{"formula": "AlB2N2P", "sg": "Imm2", "case": "neutral B vacancy (next to 4 N), 30-atom cell", "xc": "revTPSS", "electronic density of states near the Fermi level (within about 0.4 eV) [states/eV per atom]": 0.077}
{"formula": "rock-salt ScN", "case": "Sn-for-Sc substitution (Sn(Sc)), substitution level 1/16", "xc": "LDA (VWN)", "electronic density of states near the Fermi level (within about 0.4 eV) [states/eV per atom]": 0.075}
{"formula": "Sn2Si3C2Ge3", "sg": "P1", "case": "In-for-Sn substitution (In(Sn)) (site 1 of 2), substitution level 1/6", "xc": "r2SCAN meta-GGA", "electronic density of states near the Fermi level (within about 0.4 eV) [states/eV per atom]": 0.087}
{"formula": "BaPtSi", "sg": "P213", "xc": "GGA-PBEsol", "electronic density of states near the Fermi level (within about 0.4 eV) [states/eV per atom]": 0.268}
{"formula": "Mn2GaAlSn2", "sg": "P4mm", "case": "neutral Sn-on-Ga antisite, 24-atom cell", "xc": "TPSS", "electronic density of states near the Fermi level (within about 0.4 eV) [states/eV per atom]": 0.573, "near-EF spin polarization [%]": -5.01, "M_tot per cell [μ_B]": 20.75, "maximum local spin moment [μ_B]": 2.824}
{"formula": "Hf2TaNbN4", "sg": "P-6m2", "xc": "DFT-LDA", "electronic density of states near the Fermi level (within about 0.4 eV) [states/eV per atom]": 0.347}
{"formula": "alpha-Ti", "case": "neutral vacancy (V(Ti)), 36 atoms per supercell", "xc": "GGA-PBEsol", "electronic density of states near the Fermi level (within about 0.4 eV) [states/eV per atom]": 1.279}
{"formula": "SnSi5C4Ge2", "sg": "P3m1", "xc": "GFN1-xTB (tight binding)", "electronic density of states near the Fermi level (within about 0.4 eV) [states/eV per atom]": 0.088}
{"formula": "WGeSi", "sg": "Cm", "xc": "r2SCAN meta-GGA", "electronic density of states near the Fermi level (within about 0.4 eV) [states/eV per atom]": 0.150}
{"formula": "BaSr2Ca3Hg4", "sg": "Pm", "xc": "GGA-PBEsol", "electronic density of states near the Fermi level (within about 0.4 eV) [states/eV per atom]": 0.886, "mixing enthalpy with respect to Amm2 Sr3Ca3Hg4 and Amm2 Ba3Ca3Hg4 [meV atom⁻¹]": 1.860}
{"formula": "alpha-SnO", "xc": "r2SCAN+rVV10", "electronic density of states near the Fermi level (within about 0.4 eV) [states/eV per atom]": 0.034}
{"formula": "Co2NiRuSi8", "sg": "Fmmm", "case": "neutral Si vacancy (V(Si)), 24 atoms per supercell", "xc": "GGA-PBE", "electronic density of states near the Fermi level (within about 0.4 eV) [states/eV per atom]": 0.390}
{"formula": "LiCdSn", "sg": "P63/mmc", "xc": "GGA-PBEsol", "electronic density of states near the Fermi level (within about 0.4 eV) [states/eV per atom]": 0.368}
{"formula": "Cu2Se", "sg": "Cmcm", "xc": "GGA-PBE", "electronic density of states near the Fermi level (within about 0.4 eV) [states/eV per atom]": 0.078}
{"formula": "CoNi2Si6", "sg": "C2/m", "xc": "r2SCAN meta-GGA", "electronic density of states near the Fermi level (within about 0.4 eV) [states/eV per atom]": 0.155}
{"formula": "Ti2SiGe", "sg": "C2/m", "case": "neutral Si-on-Ge antisite (Si(Ge)), +2.4% biaxial epitaxial strain on (001) (ordered-phase indexing), 36-atom simulation cell", "xc": "r2SCAN meta-GGA", "electronic density of states near the Fermi level (within about 0.4 eV) [states/eV per atom]": 0.547}
{"formula": "V6FeNi", "sg": "Pm-3", "xc": "GGA-PBE", "electronic density of states near the Fermi level (within about 0.4 eV) [states/eV per atom]": 1.032}
{"formula": "Pt3PdGe2Si2", "sg": "Pm", "case": "Ga-for-Ge substitution (Ga(Ge)) (site 2 of 2), 25% Ga doping", "xc": "SCAN", "electronic density of states near the Fermi level (within about 0.4 eV) [states/eV per atom]": 0.227}
{"formula": "Ga2NP", "sg": "P3m1", "case": "Ge substituting for P, 1 in 9", "xc": "PW91", "electronic density of states near the Fermi level (within about 0.4 eV) [states/eV per atom]": 0.112}
{"formula": "ZrPtS2Se2", "sg": "P3m1", "case": "As substituting for S (next to 3 Zr), 1 in 8", "xc": "r2SCAN+rVV10", "electronic density of states near the Fermi level (within about 0.4 eV) [states/eV per atom]": 0.176}
{"formula": "WC-type TaAs", "case": "C-for-As substitution (C(As)), biaxial ε∥ = +1.5% on (0001), 5.56% C", "xc": "GGA-PBE", "electronic density of states near the Fermi level (within about 0.4 eV) [states/eV per atom]": 0.258}
{"formula": "K2NaCoF6", "sg": "F-43m", "xc": "GGA-PBEsol", "remark": "doubtful", "electronic density of states near the Fermi level (within about 0.4 eV) [states/eV per atom]": 0.441, "near-EF spin polarization [%]": -77.87}
{"formula": "NiAs-type TiAs", "sg": "P63/mmc", "xc": "GGA-PBE", "electronic density of states near the Fermi level (within about 0.4 eV) [states/eV per atom]": 0.746}
{"formula": "TiPtSe2Te2", "sg": "Pm", "xc": "optB86b-vdW", "electronic density of states near the Fermi level (within about 0.4 eV) [states/eV per atom]": 0.345}
{"formula": "TiC", "sg": "P63/mmc", "case": "neutral Ti vacancy (V(Ti)), 32 atoms per supercell", "xc": "r2SCAN+rVV10", "electronic density of states near the Fermi level (within about 0.4 eV) [states/eV per atom]": 0.230}
{"formula": "Si3C", "sg": "P-4m2", "case": "Al-for-Si substitution (Al(Si)) (next to 4 Si), 4.17% Al doping", "xc": "WC", "electronic density of states near the Fermi level (within about 0.4 eV) [states/eV per atom]": 0.197}
{"formula": "LaYNi2C4", "sg": "Pmm2", "case": "neutral La-on-Y antisite (La(Y)), 32 atoms per supercell", "xc": "r2SCAN meta-GGA", "electronic density of states near the Fermi level (within about 0.4 eV) [states/eV per atom]": 0.333}
{"formula": "BaSrTa2O6", "sg": "P4/mmm", "case": "neutral O vacancy (V(O)) (site 2 of 3), 30 atoms per supercell", "xc": "GGA-PBEsol", "electronic density of states near the Fermi level (within about 0.4 eV) [states/eV per atom]": 0.288}
{"formula": "InB2P2As", "sg": "I-4m2", "xc": "GGA-PBE", "electronic density of states near the Fermi level (within about 0.4 eV) [states/eV per atom]": 0.050}
{"formula": "ZrMoS3Te", "sg": "P3m1", "case": "I-for-S substitution (I(S)) (site 3 of 6), 16.7% I doping", "xc": "PBE+D3(BJ)", "remark": "doubtful", "electronic density of states near the Fermi level (within about 0.4 eV) [states/eV per atom]": 0.402}
{"formula": "Zr2IrPdNi4Si8", "sg": "Pm", "xc": "SCAN", "electronic density of states near the Fermi level (within about 0.4 eV) [states/eV per atom]": 0.314}
{"formula": "L12 MnPt3", "sg": "Pm-3m", "case": "neutral Pt vacancy, 32-atom cell", "xc": "PW91", "electronic density of states near the Fermi level (within about 0.4 eV) [states/eV per atom]": 0.851, "near-EF spin polarization [%]": 28.77, "maximum local spin moment [μ_B]": 3.841}